Calculated properties

* Ti6PdIn (space group Pm-3), neutral In vacancy, 32-atom cell, from the pure elements: r²SCAN formation energy 3.5 eV
* ordered Sn0.125Ge0.875Se0.875Te0.125 (space group Pmm2), Sn_Ge⁰ (site 4 of 5), calculated in a cell of 32 atoms: PBEsol computed gap between filled and empty levels 0.000 eV
* YbB12 (space group Fm-3m), (001) surface, 11.2 Å film: LDA (remark: doubtful: it includes the strain energy of another functional's geometry) surface energy 3.8 J/m2
* In3Al3N5As (space group Cm): r²SCAN density 5.418 g/cm³, mean distance to the nearest neighbour 2.023 Å, lattice constant a 13.02 Å, lattice constant b 3.384 Å, lattice constant c 8.331 Å, β of the conventional cell 107.8 °
* NbSe2ICl (space group P-1), neutral I-on-Cl antisite, 30-atom cell: HSE06+D3(BJ) computed widest gap near the Fermi level 1.760 eV, computed gap between filled and empty levels 1.760 eV
* Pt3Al (space group Pm-3m), Li substituting for Pt, 1 in 24: PBEsol density of states within about 0.4 eV of the Fermi level 0.553 states/eV per atom
* Ta2Au (space group I4/mcm): PBEsol density of states within about 0.4 eV of the Fermi level 0.812 states/eV per atom
* MgBeCd4Zn2Te8 (space group Cm): HSE06 density 5.341 g/cm³, mean distance to the nearest neighbour 2.674 Å, lattice constant a 30.42 Å, lattice constant b 4.451 Å, lattice constant c 7.761 Å, β of the conventional cell 104.7 °
* CrWB8 (space group Pmmm): r²SCAN density of states within about 0.4 eV of the Fermi level 0.119 states/eV per atom, energy of mixing from CrB4 and WB4 in the Pnnm structure 20.57 meV/atom
* TiWSi (space group Pnma): HSE06 density of states within about 0.4 eV of the Fermi level 0.339 states/eV per atom
* RbAuO (space group I4/mmm): PBEsol elastic constant C44 7.25 GPa, Poisson's ratio (Hill average) 0.313, longitudinal speed of sound in a polycrystal 2.569 km/s, transverse speed of sound in a polycrystal 1.340 km/s, elastic Debye temperature 155.8 K
* LaIrGe, (001) slab, ~10 Å thick, indexed on the ordered crystal's axes, outermost La replaced by Y: LDA computed band gap 0.0 eV
* La4YSe5 (110) surface (space group I4/mmm), 8.9 Å thick film: HSE06 computed band gap 0.0 eV
* V8W5 (space group R-3m), Vac_W⁰ (15-fold site), 52-atom host supercell, V-rich regime: r²SCAN formation energy 5.3 eV
* MnPdTe2 (space group R3m), P_Te (next to 3 Mn and 1 Pd), substitution level 1/14: LDA (remark: doubtful: it includes the strain energy of another functional's geometry) substitution energy 0.2 eV
* Zr6GaBi2 (space group P-62m): PBEsol density of states within about 0.4 eV of the Fermi level 0.496 states/eV per atom